Computed values

At the Boltzmann equation in r2SCAN+U level, Mg2Ti3O8 in P63mc shows a share of the lattice thermal conductivity that is tunnelling between modes in r2SCAN+U at 300 K of 18.86 %, a mean width of the phonons, as a share of their frequency, in r2SCAN+U at 300 K of 5.1 % and a mean lattice thermal conductivity at 300 K by the Boltzmann equation in r2SCAN+U of 5.00 W/(m K). According to Boltzmann equation in r2SCAN+U, MnInTeO6 in Pc has a share of the lattice thermal conductivity that is tunnelling between modes in r2SCAN+U at 300 K of 5.3 % and a mean width of the phonons, as a share of their frequency, in r2SCAN+U at 300 K of 1.6 %. According to Boltzmann equation in r2SCAN+U, Ga2Al2Sb2O9 in Pbam, no. 55 has a share of the lattice thermal conductivity that is tunnelling between modes in r2SCAN+U at 300 K of 4.27 %, a ratio of the best direction's lattice thermal conductivity to the worst's at 300 K by the Boltzmann equation in r2SCAN+U of 1.45, a lattice thermal conductivity in its worst direction at 300 K by the Boltzmann equation in r2SCAN+U of 8.45 W/(m K), a mean width of the phonons, as a share of their frequency, in r2SCAN+U at 300 K of 1.3 % and a mean lattice thermal conductivity at 300 K by the Boltzmann equation in r2SCAN+U of 9.97 W/(m K). According to Boltzmann equation in r2SCAN+U, MgNb4VO12 in P1, no. 1 has a share of the lattice thermal conductivity that is tunnelling between modes in r2SCAN+U at 300 K of 8 % and a mean width of the phonons, as a share of their frequency, in r2SCAN+U at 300 K of 2.1 %. At the Boltzmann equation in r2SCAN+U level, GaMoO3 in C2/c, no. 15 shows a share of the lattice thermal conductivity that is tunnelling between modes in r2SCAN+U at 300 K of 2.62 % and a mean width of the phonons, as a share of their frequency, in r2SCAN+U at 300 K of 1.1 %. According to Boltzmann equation in r2SCAN+U, AuCrO4 in P-1, no. 2 has a share of the lattice thermal conductivity that is tunnelling between modes in r2SCAN+U at 300 K of 1.78 % and a mean width of the phonons, as a share of their frequency, in r2SCAN+U at 300 K of 1.5 %. According to Boltzmann equation in r2SCAN+U, BaV4O9 in P2/c, no. 13 has a share of the lattice thermal conductivity that is tunnelling between modes in r2SCAN+U at 300 K of 11.67 % and a mean width of the phonons, as a share of their frequency, in r2SCAN+U at 300 K of 1.8 %. According to Boltzmann equation in r2SCAN+U, YMoO3 in Pnma has a share of the lattice thermal conductivity that is tunnelling between modes in r2SCAN+U at 300 K of 29.49 % and a mean width of the phonons, as a share of their frequency, in r2SCAN+U at 300 K of 6.5 %. At the Boltzmann equation in r2SCAN+U level, Dy2MnPtO6 in P2_1/c, no. 14 shows a share of the lattice thermal conductivity that is tunnelling between modes in r2SCAN+U at 300 K of 14.28 % and a mean width of the phonons, as a share of their frequency, in r2SCAN+U at 300 K of 3.3 %. According to Boltzmann equation in r2SCAN+U, NaMnAsO4 in Pnma, no. 62 has a share of the lattice thermal conductivity that is tunnelling between modes in r2SCAN+U at 300 K of 15.06 % and a mean width of the phonons, as a share of their frequency, in r2SCAN+U at 300 K of 3.5 %.